[r2SCAN+SOC] Sr2PtAuAl12 (#139) (remark: doubtful: it includes the strain energy of another functional's geometry): ΔH_mix relative to SrPtAl6 (P4/mmm) and SrAuAl6 (P4/mmm) = -7.503 meV/atom